Computed values

Within HSE06 on r2SCAN geometries, an O atom (bonded to 1 In, 1 Ga and 1 Zn; 2.75 Å from the defect) at an O vacancy holding one H (charge -1; as H on metal; the missing O was bonded to 1 In, 1 Ga and 2 Zn; nearest metals Zn at 1.7 Å, Zn at 1.8 Å, Ga at 1.8 Å, In at 2.6 Å and Zn at 3.3 Å) in amorphous InGaZnO₄ cooled from the melt at 270 K/ps (remark: such values missed their lab check; a learned potential made the glass; it may ionize in a larger cell; metals trap two of the electrons, and in HSE06 such forms are almost never as stable as charge +1; the sign means little, as η is near 1) is found to have a NQCC C_Q for ¹⁷O of 4.24 MHz.
The mean line of the regular O atoms inside the amorphous HfO2 in a stack of monolayer MoS₂ capped with amorphous HfO₂ was studied in PBEsol on HSE06+D3(BJ) geometries (remark: one small model of the interface), where its standard deviation of the initial-state O 1s core-level shift across atoms equals 0.26 eV.
solid SbBr3 (molecular crystal, space group Pnma) was studied in r2SCAN-D4//rev-vdW-DF2 (remark: the same calculation in rev-vdW-DF2 missed its lab check on differences between like compounds; melting and decomposition are ignored; the crystal's bond lengths may be wrong, to judge by measurements), where its log10 VP (Pa, 25 °C) equals 3.1, its log10 VP (Pa, 75 °C) equals 4.7, its log10 VP (Pa, 125 °C) equals 5.8 and its solid–vapour equilibrium temperature at 1 Torr equals 275 K.
Within HSE06 ΔSCF on r2SCAN+rVV10 geometries, an N atom (bonded to H and 2 C, and to Si of the surface) of intact adsorbed HNEtMe on Si(100)-p(2×2) (clean, buckled dimers) (adsorbate coverage of 0.85 per nm²) is found to have an E_B(N 1s) (adsorbate-free surface E_vac = 0, calibrated to one experimental line) of 406.23 eV.
Within harmonic transition-state theory on optB88-vdW//rev-vdW-DF2, dissociation of adsorbed SiClF₂ into SiClF* and F* on Si-terminated C54 TiSi₂(111) (remark: the same calculation in rev-vdW-DF2 missed its lab check on barriers) is found to have a log10 of the rate constant of the forward reaction in s⁻¹ at 200 °C of 7.7, a log10 of the rate constant of the forward reaction in s⁻¹ at 300 °C of 8.5, a log10 of the rate constant of the forward reaction in s⁻¹ at 400 °C of 9.1 and a log10(k_rev/s⁻¹) at 300 °C, per site at unit coverages of 11.8.
Within HSE06 ΔSCF on r2SCAN+rVV10 geometries, an O atom (bonded to C and Ti) of intact adsorbed Ti(OiPr)4 on pristine (0001) facet of α-phase Al₂O₃ (adsorbate coverage of 0.73 per nm²) (remark: not checked against measurements) is found to have a core-level O 1s binding-energy shift (relative to O bonded to C and Ti in gaseous Ti(OiPr)4) of -0.32 eV.
Within DD-PBE0 on HSE06 geometries, a substitutional arsenic impurity at the silicon site in beta-trisilicon tetranitride (charge -2, spin 1/2, about C1 symmetry, nucleus: As with 2 N at 1.88 to 1.91 Å, part of the defect and with the most spin) (remark: this charge is never the stable one; the isotropic part lacks core polarization) is found to have a ⁷⁵As isotropic hyperfine coupling constant a_iso of 114 MHz and a ⁷⁵As dipolar hyperfine coupling A_dip (A∥ = A_iso + 2A_dip) of 248 MHz.
The reaction PH3(g) → PH2* + H* (dissociative adsorption) at the two atoms of one dimer (bare Ge and bare Ge) on clean Si(001)-2x1 (cell cross-section 2.36 nm² parallel to the surface) was studied in HSE06-D3(BJ)//r2SCAN+rVV10 (remark: r2SCAN+rVV10 missed its lab check on barriers), where its relative energy of the transition state (zero = separated reactants) equals -0.22 eV and its E_a,rev equals 1.49 eV.
Within TASK on r2SCAN geometries, the 4H polytype of SiC (P6₃mc) with tin substituted for 2.78% of its carbon atoms (1.3×10²¹ dopants per cm³) (uncharged dopants in a regular array, each on a hexagonal site next to 4 silicon atoms, r2SCAN lattice as before doping, 3m symmetry at the dopant, SOC ignored) (remark: not checked against measurements; another form is close in energy, and other methods may prefer it) is found to have an Ω_cell × rms electron–dopant matrix element M_kk′ for k and k′ 0.79 Å⁻¹ apart at 0.40 eV from the band edge of 80 eV Å³.
Within r2SCAN on HSE06 geometries, a vacant gallium site in zinc-blende gallium monophosphide [F4̄3m] (net charge 0, spin state S = 3/2, defect symmetry ~Td) (remark: such values missed their lab check; not corrected for spin contamination; values under 150 MHz may be the supercell's) is found to have a spin-spin dipolar zero-field splitting parameter D of 0.00 MHz and a spin-spin ZFS parameter abs(E_SS) of 0.00 MHz.
An H atom (of a hydroxyl; nearest O at 0.976 and 2.05 Å; its O has In at 2.11 Å (which has 6 O), In at 2.24 Å (5 O)) at interstitial H (charge -1; as a hydroxyl; nearest metals In at 2.6 Å, In at 2.7 Å, Ga at 2.9 Å, Ga at 3.0 Å and Ga at 3.2 Å) in amorphous In-Ga-O with In:Ga = 1:2 was studied in LAK on r2SCAN geometries (remark: such values missed their lab check, which had only other elements; a learned potential made the glass; metals trap two of the electrons, and in HSE06 such forms are almost never as stable as charge +1; includes a lasting rearrangement of the glass), where its electric quadrupole coupling constant C_Q of the ²H nucleus equals 0.260 MHz and its electric field gradient asymmetry parameter equals 0.07.
Within PBEsol (partly with r2SCAN force constants) + T-matrix and Boltzmann transport, a substitutional zirconium impurity at the gallium site in monoclinic gallium sesquioxide (octahedral Ga site, +1 charge state, free-carrier scattering neglected, defect concentration 1×10²⁰ cm⁻³) (remark: the same calculation in r2SCAN missed its lab check on dopants that give free carriers; the defect's scattering is probably a little low) is found to have an average phonon-defect scattering rate at 1.5 THz due to force-constant changes only of 1.2 ns⁻¹, an average phonon-defect scattering rate at 2 THz due to force-constant changes only of 7.3 ns⁻¹, an average phonon-defect scattering rate at 3 THz due to force-constant changes only of 60 ns⁻¹, an average phonon-defect scattering rate at 4 THz due to force-constant changes only of 62 ns⁻¹ and an average phonon-defect scattering rate at 6 THz due to force-constant changes only of 38 ns⁻¹.
The reaction AlCl3 → AlCl2* + Cl* (dissociative adsorption) on Ir(111) surface, no adsorbates or surface termination groups (cell cross-section 1.02 nm² parallel to the surface) was studied in RPBE//r2SCAN+rVV10 (remark: r2SCAN+rVV10 missed its lab check on barriers), where its activation energy from the adsorbed state equals 0.41 eV, its relative energy of the transition state (zero = separated reactants) equals -0.24 eV and its E_a,rev equals 0.03 eV.
Within r2SCAN+rVV10, the (101̄0)-plane 180° domain wall of wz-ZnO (IDB* boundary on {10-10}, +2% equibiaxial strain ⊥ c) (remark: this method missed its lab check) is found to have a dilation across the domain wall of 6 pm.
Within RPBE//r2SCAN+rVV10, the clean Mo(110) surface after uptake of 1.2 N atoms/nm² (simulation cell with a 0.84 nm² cross-section parallel to the surface) (remark: r2SCAN+rVV10 missed its lab check on level shifts) is found to have a surface work function of 4.49 eV and a work-function difference, modified minus unmodified surface of 0.11 eV.
An O atom (neighbours Zn at 1.95 Å (which has 4 O), Zn at 1.96 Å (4 O), In at 2.16 Å (6 O), In at 2.51 Å (5 O)) in a-InGaZnO (In:Ga:Zn = 2:1:2) (quenched structure 3, no defects, broadening of 1 eV, energy axis shifted so the ZnO peak matches experiment) was studied in LAK with a full core hole on r2SCAN geometries (remark: not checked against measurements; a learned potential made the glass), where its σ_peak (O K-edge absorption, 1st of 4 peaks) equals 0.89 Mb, its oxygen K-edge photoabsorption cross section at peak 2 of 4 equals 0.74 Mb, its peak absorption cross section σ_peak at the oxygen K edge (3rd peak out of 4) equals 0.59 Mb and its O K-edge XAS intensity at the top of peak 4 of 4 (as a cross section) equals 0.43 Mb.